First-principles data

Compound  Symmetry  System  Functional  Remark  Result
4H-SiC  P63mc  Nb on Si's site, 4H polytype, quasi-cubic (k) Si site, charge -1, 2 unpaired electrons, no free-carrier scattering, averaged over directions  r2SCAN + T-matrix and Boltzmann transport  this method missed its lab check on dopants that give free carriers; the defect's scattering is probably a little low; leaves out scattering by the defect's spin or reorientation; rough, as its electronic state depends on the k-points  300 K lattice thermal conductivity at a defect density of 1E17 cm-3 425 W/mK; κ_ph (T = 300 K, n_def = 1 × 10¹⁸ cm⁻³) 398 W/mK; κ_L at 300 K with 1 × 10¹⁹ defects/cm³ 307 W/mK; lattice contribution to the thermal conductivity at 300 K with 1 × 10²⁰ defects per cm³ 162 W/mK
indium gallium zinc oxide  R3m  Pb on the Ga site, ordered host, 1×10²⁰ defects per cm³ in charge state +1, excluding free-carrier scattering  r2SCAN + T-matrix and Boltzmann transport  this method missed its lab check on dopants that give free carriers; the defect's scattering is probably a little low; the real, disordered material conducts heat much less well  in-plane (⊥ c) lattice thermal conductivity at 300 K 20.0 W/mK; c-axis lattice thermal conductivity κ_L at 300 K 14.3 W/mK
diamond cubic silicon  -  Ba substitutional, charge state +1, 1 unpaired electron, off-center Ba, free-carrier scattering neglected, defect concentration 1×10²⁰ cm⁻³  r2SCAN + T-matrix and Boltzmann transport  this method missed its lab check on dopants that give free carriers; leaves out scattering by the defect's spin or reorientation; rough, as an atom is too loosely held to be harmonic  LTC at 300 K with a 20 nm boundary MFP 11.2 W/mK; LTC at 300 K with a 100 nm boundary MFP 18.3 W/mK; LTC at 300 K with a 1000 nm boundary MFP 24.0 W/mK
monoclinic gallium oxide  -  Be on the Ga site, Ga lattice site with tetrahedral coordination, defect charge +1, mean over crystal directions, ignoring scattering by mobile carriers  PBEsol (partly with r2SCAN force constants) + T-matrix and Boltzmann transport  the same calculation in r2SCAN missed its lab check on dopants that give free carriers; the defect's scattering is probably a little low  300 K lattice thermal conductivity at a defect density of 1E17 cm-3 17.0 W/mK; κ_ph (T = 300 K, n_def = 1 × 10¹⁸ cm⁻³) 16.9 W/mK; κ_L at 300 K with 1 × 10¹⁹ defects/cm³ 16.3 W/mK; lattice contribution to the thermal conductivity at 300 K with 1 × 10²⁰ defects per cm³ 13.0 W/mK; lattice part of the thermal conductivity at 300 K with 1 × 10²¹ defects per cm³ 6.63 W/mK
zinc-blende GaAs  F-43m  interstitial Mn, charge +2, 5 unpaired electrons, no free-carrier scattering, 1e20 defects/cm³  PBEsol (partly with r2SCAN force constants) + T-matrix and Boltzmann transport  the same calculation in r2SCAN missed its lab check on dopants that give free carriers; the defect's scattering is probably a little low; leaves out scattering by the defect's spin or reorientation  LTC at 300 K with a 20 nm boundary MFP 5.00 W/mK; LTC at 300 K with a 100 nm boundary MFP 9.97 W/mK; LTC at 300 K with a 1000 nm boundary MFP 18.2 W/mK
rock-salt magnesium oxide  -  Zr on the Mg site, q = +1, S = 1/2, n_def = 1 × 10²⁰ cm⁻³, no scattering by free electrons or holes  HSE06 (partly with r2SCAN force constants) + T-matrix and Boltzmann transport  the same calculation in r2SCAN missed its lab check on dopants that give free carriers; leaves out scattering by the defect's spin or reorientation  phonon thermal conductivity at 300 K with the defect's mass mismatch but unchanged force constants 45.4 W/mK
B3 aluminum antimonide  -  Fe interstitial, 1 × 10^20 defects per cm^3, each with charge +1 and 3 unpaired electrons, no phonon scattering by free carriers  r2SCAN + T-matrix and Boltzmann transport  this method missed its lab check on dopants that give free carriers; the defect's scattering is probably a little low; leaves out scattering by the defect's spin or reorientation  lattice thermal conductivity at 300 K with defect scattering from force-constant changes only (defect mass neglected) 40.1 W/mK
zinc-blende boron phosphide  F-43m  La on the B site, q = +1, S = 1/2, La relaxed off-site, no electron-phonon scattering  PBEsol (partly with r2SCAN force constants) + T-matrix and Boltzmann transport  the same calculation in r2SCAN missed its lab check on dopants that give free carriers; leaves out scattering by the defect's spin or reorientation; rough, as it's largely extrapolated to long waves; rough, as its electronic state depends on the k-points; sensitive to a small gap between the defect's levels  lattice part of the thermal conductivity at 300 K with 1 × 10²¹ defects per cm³ 22.0 W/mK
zinc-blende gallium antimonide  F-43m  Fe on the Ga site, 1 × 10^20 defects per cm^3, each with charge -1 and 4 unpaired electrons, no phonon scattering by free carriers  r2SCAN + T-matrix and Boltzmann transport  this method missed its lab check on dopants that give free carriers; leaves out scattering by the defect's spin or reorientation  phonon thermal conductivity at 300 K with the defect's mass mismatch but unchanged force constants 35.8 W/mK
β-silicon nitride  P63/m  K on the Si site, q = -3, K relaxed off-site to a vacancy–interstitial-like geometry, no electron–phonon scattering, isotropic average  HSE06 (partly with r2SCAN force constants) + T-matrix and Boltzmann transport  the same calculation in r2SCAN missed its lab check on dopants that give free carriers; the defect's scattering is probably a little low; rough, as it's largely extrapolated to long waves; this method makes the pure crystal's conductivity far too high; rough, as a distortion around the defect is nearly unstable  lattice part of the thermal conductivity at 300 K with 1 × 10²¹ defects per cm³ 28.1 W/mK
bixbyite indium oxide  Ia-3  Si interstitial, q = +4, no scattering by free electrons or holes  HSE06 (partly with r2SCAN force constants) + T-matrix and Boltzmann transport  the same calculation in r2SCAN missed its lab check on dopants that give free carriers; the defect's scattering is probably a little low; rough, as it's largely extrapolated to long waves  lattice part of the thermal conductivity at 300 K with 1 × 10²¹ defects per cm³ 3.99 W/mK
wurtzite indium nitride  -  Hf on the In site, charge state +1, free-carrier scattering neglected, directionally averaged  r2SCAN + T-matrix and Boltzmann transport  this method missed its lab check on dopants that give free carriers; the defect's scattering is probably a little low  300 K lattice thermal conductivity at a defect density of 1E17 cm-3 118 W/mK; κ_ph (T = 300 K, n_def = 1 × 10¹⁸ cm⁻³) 117 W/mK; κ_L at 300 K with 1 × 10¹⁹ defects/cm³ 114 W/mK; lattice contribution to the thermal conductivity at 300 K with 1 × 10²⁰ defects per cm³ 93.4 W/mK; lattice part of the thermal conductivity at 300 K with 1 × 10²¹ defects per cm³ 43.1 W/mK
zinc-blende GeSi  F-43m  Ir on Ge's site, ordered model, neutral, 1 unpaired electron  PBEsol (partly with r2SCAN force constants) + T-matrix and Boltzmann transport  the same calculation in r2SCAN missed its lab check; leaves out scattering by the defect's spin or reorientation; rough, as it's largely extrapolated to long waves; from a small supercell, whose images affect the defect strongly; the real, disordered material conducts heat much less well  lattice part of the thermal conductivity at 300 K with 1 × 10²¹ defects per cm³ 10.2 W/mK